Formula; Symmetry; Case; Theory; Remark; Result
β-Si3N4(0001) with respective NH2 and NH surface densities of 6.0 and 6.0 nm⁻²; -; reaction N-H* + SiMe4 → N-SiMe3* + CH4 (first ligand exchange), lateral cell size 1.50 nm²; transition-state theory on r2SCAN+rVV10; this method missed its lab check on barriers; "log10 of the rate constant (s⁻¹) for reaction from the adsorbed state at 100 °C -18.0; log10 of the rate constant (s⁻¹) for reaction from the adsorbed state at 200 °C -11.6; log10 of the rate constant (s⁻¹) for reaction from the adsorbed state at 300 °C -7.4; log10 of the rate constant (s⁻¹) for reaction from the adsorbed state at 400 °C -4.5"
atomic I coadsorbed with a pre-existing Cl adlayer (9.1 atoms nm⁻²) on Si-terminated NbSi2(10-12); -; lateral cell area: 1.53 nm²; rev-vdW-DF2; "the surface itself rearranges; the layer rearranges into a higher form than its reference, and a lower one may exist; the layer has a lower arrangement that the search missed; the search may have missed a lower arrangement of the layer; may include a further rebuilding of the surface"; "nearest surface Si distance from adsorbate I 2.77 angstrom; nearest surface Nb distance from adsorbate I 2.94 angstrom"
Ru(0001), with a quarter layer of O in hcp hollows (2×2); -; band of the symmetric Ru-O stretch of O bonded to Mo and two Ru (one mode per cell) at the reacting site after the step MoO2Cl2 → MoO2Cl* + Cl*, 1.0 nm² cell; PBEsol; "such values missed their lab check in r2SCAN+rVV10; the product may have lower forms"; harmonic wavenumber 429 cm^-1
the reaction Si2H6* + Cl* → SiH3SiH2* + HCl* on Si-terminated TaSi2(10-12) precovered with 9.2 Cl per nm²; -; 1.53 nm² cell; r2SCAN+rVV10//rev-vdW-DF2; "not checked against measurements; the surface itself rearranges; the layer rearranges into a lower form than its reference; it may split as it lands; the layer rearranges into a higher form than its reference, and a lower one may exist; an adsorbed state may be short-lived; the layer has a lower arrangement that the search missed; may include a further rebuilding of the surface; the layer is metastable"; ΔEr (each adsorbed species calculated separately) 0.64 eV
the reaction Al(CH3)Cl* → AlCl* + CH3* on Al/Cu-terminated η2-CuAl(001) (axes b < c < a); -; -; rev-vdW-DF2; this method puts whole depositions too far uphill; ΔEr (each adsorbed species calculated separately) 0.07 eV
Mn 3-mer on Si(111) with a complete CH3 termination of one CH3 on every top Si atom; -; lowest-energy structure found, unreacted with the surface; r2SCAN+rVV10; "this method missed its lab check; may include a change of the surface itself; rests on an intact structure that is metastable against reacting with the surface"; cluster binding energy per atom with respect to atoms in vacuum (> 0 if bound) 0.82 eV
bare MgO (100) substrate; -; "surface Mg atom (bonded to 5 O, and to F of the adsorbate; level with the adsorbate-free surface's top heavy atom; one of 3 alike) beside intact adsorbed hexafluorobutadiene, surface coverage 0.71 nm⁻²"; HSE06 ΔSCF on r2SCAN+rVV10 geometries; "its lab check passed, but had no case like this; its calibration, in a metal, may not carry over; at best metastable, as a reacted form is lower"; Mg 2p3/2 binding energy (referenced to the vacuum level of the adsorbate-free surface, calibrated to one measured line) 54.13 eV
Cu(111) (clean surface); -; "surface Cu atom (bonded to 9 Cu, and to 2 C of the adsorbate; 0.2 Å above the adsorbate-free surface's top heavy atom) beside intact adsorbed (1,3-cyclohexadiene)(methylcyclopentadienyl)iridium, surface coverage 0.67 nm⁻²"; r2SCAN on r2SCAN+rVV10 geometries; partly dissociated, with a bond stretched by over 18%; "ground-state q_Bader(Cu) 0.13 e; Bader charge of Cu with the core hole (hole charge included) 0.62 e"
Ga3AlP4; P-43m, No. 215; Co_i center, ordered alloy; DD-RSH-CAM; this charge state isn't settled; "r_min(Co–P), charge state q = +2 2.40 angstrom; r_min(Co–Ga), charge state q = +1 2.50 angstrom; r_min(Co–P), charge state q = 0 2.41 angstrom"
Ga-site-doped GaSb (F-43m) with 5.5×10²⁰ Ge atoms per cm³ (3.12% of that sublattice); -; periodic doping, neutral charge state, lattice vectors held at pristine r2SCAN+rVV10 values, SOC off; TASK on r2SCAN geometries; the same calculation in HSE06 missed its lab check; calculated change in Eg on adding as many electrons to the undoped host in jellium -0.003 eV
clean Ge(100)-p(2×2) with buckled dimers; -; "I atom (bonded to Ge of the surface; one of 2 alike) of reacted SiI4 (split into I2Si (on Ge) and 2 × I (on Ge)), surface coverage 0.78 nm⁻²"; r2SCAN on r2SCAN+rVV10 geometries; other products may be lower; "ground-state q_Bader(I) -0.38 e; Bader charge of I with the core hole (hole charge included) 0.15 e; adsorbate's uptake of Bader electrons in response to core ionisation (overstates the charge transfer) 0.35; peak-to-peak variation of the initial-state iodine 3d5/2 shift among like atoms 0.18 eV"
anatase TiO2; I41/amd, No. 141; nearest-neighbor F_O–N_O pair, charge +1, spin 1/2, about Cs symmetry, nucleus: O with 3 Ti at 1.81 to 2.06 Å, 2.55 Å from the atom with the most spin; HSE06; this charge is never the stable one; "¹⁷O A-tensor eigenvalue of smallest magnitude -0.82 MHz; oxygen-17 hyperfine interaction tensor eigenvalue with the middle absolute value 0.99 MHz; principal component of A(¹⁷O) with the largest absolute value -4.60 MHz; core contribution to the ¹⁷O Fermi contact term 1.69 MHz"
α-cristobalite SiO2(101) with 2.4 OSiMe3 and 2.4 OH per nm²; -; "C atom (in a molecule with no bond to the surface; bonded to N and 2 C; C-N 1.37 Å, C-C 1.40 to 1.41 Å) of intact adsorbed benzotriazole, coverage 0.61 per nm²"; HSE06 ΔSCF on r2SCAN+rVV10 geometries; "not checked against measurements; one of several forms of this termination"; core-level C 1s binding-energy shift (relative to C bonded to N and 2 C in gaseous benzotriazole, 1.38, 1.40 and 1.41 Å from its heavy neighbours) -0.66 eV
V_Si near the 4H-SiC/SiO2 interface, SiO2 on both polar faces; -; 0.7 Å from the SiO2/4H-SiC(0001) Si-face interface (interface 1), on the 4H-SiC side; r2SCAN; "one site in one model; a metastable level in HSE06; includes a wider rearrangement of the stack; its rebonding leaves an atom further out short of a bond; a broken-symmetry spin state; the same calculation in HSE06 missed its lab check"; Fermi level above the 4H-SiC VBM at which charge states -1 and -2 have equal formation energy 1.67 eV
F occupying an interstitial site under the Si-terminated (10-11) surface of hex-MoSi2; -; weakest-bound of 4 F_ads per cell (5.6 nm⁻²) taken to its lowest-energy site with depth between 2.15 and 4.3 Å, the rest remaining F_ads; rev-vdW-DF2; metastable, as a structure with a displaced host atom lies lower; "height of F relative to the top atomic plane of the clean surface -3.36 angstrom; closest fluorine–silicon contact distance 1.81 angstrom; closest fluorine–molybdenum contact distance 2.07 angstrom; d(F–F) to the nearest other atom of the adlayer 4.64 angstrom; Bader net atomic charge Q(F) -0.98 e"
Zr2Al2O7 glass; -; reaction Zr-O + NH3 → Zr-NH2 + H-O of one molecule with one Zr-O bond, reacting Zr–O bond of 2.17 Å, one selected for a low-lying TS, attacked Zr 7-fold coordinated by O, leaving O with 1 Al and 2 Zr neighbours at 99° and 138° to the bond, product state; r2SCAN+rVV10; "a learned potential made the glass; other bonds change too; the attacked bond doesn't fully break"; "distance between the attacked Zr and the leaving O 2.45 angstrom; interatomic distance from the attacked Zr center to the N of the reacting molecule 2.38 angstrom; interatomic distance between the reacting molecule's N and the migrating H 2.46 angstrom; leaving O–transferred H separation 0.98 angstrom"
amorphous GaZnO_x (Ga/Zn = 1/1); -; O atom (bonded to 1 Ga and 2 Zn at 1.81 to 1.94 Å), undefected host, quenched structure no. 8; LAK on r2SCAN geometries; "such values missed their lab check; a learned potential made the glass; the sign means little, as η is near 1"; nuclear quadrupole coupling constant C_Q of ¹⁷O 3.47 MHz
zinc-blende ZnS; F-43m; C on Zn's site, with the pure elements as reservoirs; r2SCAN with HSE06 band edges; not checked against measurements; "ΔHf (EF = E_VBM + Eg/2) 6.70 eV; q minimizing the formation energy E_f(q) at EF = Eg/2 above the VBM 1 e"
S substituting for Ni at the Si-terminated NiSi2(111)/N-terminated TiN(111) coincidence interface; -; Ni-site substitutional solute 1.7 Å off the interface plane, 1 solute per 0.88 nm², 7:12 surface-cell ratio, 10.9° in-plane rotation, TiN under -2.8% and -2.8% strain; r2SCAN; "not checked against measurements; an idealized interface, with no sites tried inside the TiN"; segregation energy relative to a substitutional site in bulk NiSi2 (negative = favorable segregation) -2.66 eV
amorphous GaZnO_x (Ga/Zn = 1/2); -; "Zn atom (bonded to 4 O; to 5 O without the defect; 2.42 Å from the defect) at an O vacancy holding two H (charge 0; as two H on metals; the missing O was bonded to 1 Ga and 3 Zn; nearest metals Ga at 1.7 Å, Zn at 2.2 Å, Zn at 2.4 Å, Zn at 2.5 Å and Zn at 3.3 Å)"; HSE06 on r2SCAN geometries; "such values missed their lab check; a learned potential made the glass; includes a lasting rearrangement of the glass"; C_Q (e²qQ/h) of ⁶⁷Zn 23.6 MHz
aqueous Sn(OH)-OSnOH + HCl reaction (Sn–O cleavage, SnO cluster model); -; explicit solvation by 3 extra waters, 1 molar etchant in preassociated form, bond from metal to entering group formed first; ωB97M-V/C-PCM//B3LYP-D4; "this method missed its lab check; rough, as its top isn't a saddle; the metal has fewer neighbors than in many solids, so may react far more easily than its film; the metal may hold too few waters; ωB97M-V's barriers on metals are below measured ones; forms with a further bridge, which can be much lower, were left out"; "Gibbs free energy barrier at 25 °C (largest rise from the reactants or any preceding minimum) 15.3 kJ/mol; log10 of the Eyring rate constant per bond (s⁻¹) at 25 °C and 1 M preassociated etchant 10.1"
outward diffusion of S at the Si-terminated C54-TiSi2(111) surface; -; axes a < b < c, 1.5 S atoms/nm², from its most stable site 2.15 to 4.3 Å deep to that up to 2.15 Å deep; BEEF-vdW on rescaled rev-vdW-DF2 geometries; "not checked against measurements; the clean surface is partly reconstructed; metastable, as a structure with a displaced host atom lies over 1 eV lower; the saddle leads to a state with a displaced host atom; not the effective barrier, as the route passes a lower minimum that would trap the atom"; transition-state energy relative to the initial state, excluding zero-point energy 0.08 eV
inward migration of atomic fluorine at the (110) surface of tungsten; -; 1.8 F/nm², most stable site at depth ≤ 2.15 Å → most stable site at 2.15–4.3 Å depth; rev-vdW-DF2; "not checked against measurements; not the effective barrier, as the route passes a lower minimum that would trap the atom"; transition-state energy relative to the initial state, excluding zero-point energy 1.51 eV
fluorinated monoclinic HfO2(-111) surface with 18.3 F atoms per nm²; -; one impact of a neutral 5 eV F atom, normal incidence, aimed 0.1 Å from the highest Hf atom, on a line passing 0.54 Å from an F 1.8 Å above the top and 0.10 Å from an Hf at the top, slab at 0 K, depths below the host's highest atom, negative above it; r2SCAN molecular dynamics; one trajectory, not a mean; "projectile–nearest-atom separation at 1.3 fs 2.81 angstrom; projectile–nearest-atom separation at 10.1 fs 2.19 angstrom; projectile–nearest-atom separation at 19 fs 1.60 angstrom; projectile–nearest-atom separation at 23.7 fs 1.45 angstrom; projectile–nearest-atom separation at 35.1 fs 1.93 angstrom; projectile–nearest-atom separation at 54.6 fs 2.57 angstrom"
A-La2O3; -; Co_La center, charge +2, spin 3, about Cs symmetry, nucleus: La with 7 O at 2.32 to 2.77 Å, 3.39 Å from the atom with the most spin; HSE06; "hardly checked against measurements for such a metal; a lower, rearranged state exists; the isotropic part lacks core polarization"; "A_iso(¹³⁹La) 6.02 MHz; anisotropic ¹³⁹La hyperfine coupling constant b (A∥ = a + 2b) 1.51 MHz"
MoI4 on Si-terminated Mo3Si(110) with 14.8 H atoms per nm² preadsorbed; -; lateral cell area: 1.35 nm²; RPBE//rev-vdW-DF2; "the same calculation in rev-vdW-DF2 missed its lab check on clean surfaces; the layer rearranges into a higher form than its reference, and a lower one may exist; an adsorbed state may be short-lived"; adsorption energy (negative values indicate binding) -1.09 eV
In-Ga-Zn oxide (amorphous, 2:3:1 metal atomic ratio); -; O atom (bonded to 1 In and 2 Ga at 1.83 to 2.18 Å) (the higher in coupling of 2 such), undefected host, quenched structure no. 7; r2SCAN with semicore states; "such values missed their lab check; a learned potential made the glass"; nuclear quadrupole coupling constant C_Q of ¹⁷O 3.96 MHz
M-phase (P21/c) HfO2 (-111) film with 6 layers of metal ions and vacuum on both sides; -; each face with 2 H2O taken up, 2 Gd-for-Hf substitution plus 1 O vacancy per 44 Å² cell, dopants at the surface; r2SCAN+rVV10; "not checked against measurements; sensitive to the arrangement of H"; doping-induced change in the vacuum level difference (dopant-side surface minus opposite surface) -1.48 eV
elementary step CH2C* → CH2* + C* on the Al/Cu-terminated (101) surface of θ-CuAl2; -; -; RPBE//rev-vdW-DF2; "not checked against measurements; the surface itself rearranges"; ΔEr (each adsorbed species calculated separately) 0.59 eV
gaseous PI3; -; name: phosphorus triiodide; binary-encounter-Bethe (BEB) theory on G0W0 levels//ωB97X-D3(BJ); not checked against measurements; "total EI cross section (10 eV) 0.414 Å²; total EI cross section (12 eV) 2.68 Å²; total EI cross section (15 eV) 6.74 Å²; total EI cross section (20 eV) 12.0 Å²; total EI cross section (30 eV) 17.8 Å²; total EI cross section (50 eV) 20.6 Å²"
otherwise clean InP(111)A-2×2; -; "reaction H2(g) + CH3* → H* + CH4(g) (exchange with a surface group; the molecule's H atom bonds to the surface group's C atom, and the rest of the molecule stays on the surface) at a surface In atom, a neighbouring P bears H, 1.80 nm² cell"; r2SCAN+rVV10; not checked against measurements; "Ea (relative to the adsorbed state) 1.22 eV; transition-state energy relative to the separated reactants 1.16 eV; backward barrier from the adsorbed products 1.76 eV; energetic span δE, max(Ej − Ei) with state j after state i, desorption included 1.22 eV"
NH adsorbed on the O-precovered (14.3 nm⁻²), Al/Co-terminated CoAl(110) surface; -; lateral cell area: 0.91 nm²; rev-vdW-DF2; "the surface itself rearranges; the layer rearranges into a lower form than its reference; an adsorbed state may be short-lived; the layer has a lower arrangement that the search missed; may include a further rebuilding of the surface; the layer is metastable"; "nearest surface Al distance from adsorbate N 1.82 angstrom; nearest surface Co distance from adsorbate N 1.94 angstrom; length of the N–H bond in the adsorbed state 1.02 angstrom"